Simulation summary

tetragonal AgZn2GaSe4 (space group I-42m, tetragonal) by r2SCAN+rVV10 → ρ 5.53 g/cc, decomposition energy (negative if stable) 9 meV per atom, cohesive energy of the solid 3.21 eV/atom
orthorhombic GeS2 (space group Fdd2) by G0W0@r2SCAN → calculated Eg (G0W0) 4.15 eV; vs measured: GeS2 (amorphous): optical gap 3.2 eV (298 K, approximate)